ZrC (Fm-3m), dissolved Mg, rich limits set by the pure elements or spontaneous vacancies, ignoring other compounds / PBEsol on r2SCAN geometries (remark: the same calculation in r2SCAN missed its lab check; this route is in doubt) / activation energy for Zr-vacancy-mediated diffusion at equilibrium under Zr-rich conditions, referenced to the most stable site: 11.18 eV / activation energy for Zr-vacancy-mediated diffusion at equilibrium under C-rich conditions, referenced to the most stable site: 10.21 eV
ZrB2 (P6/mmm, No. 191), Si dissolved, chemical-potential range limited by precipitation of the pure elements or by vacancies forming spontaneously, without other compounds as competing phases / PBEsol on r2SCAN geometries (remark: the same calculation in r2SCAN missed its lab check; may not be converged with the cell's size; this route is in doubt) / activation energy for Zr-vacancy-mediated diffusion at equilibrium under Zr-rich conditions, referenced to the most stable site: 14.82 eV / activation energy for Zr-vacancy-mediated diffusion at equilibrium under B-rich conditions, referenced to the most stable site: 6.71 eV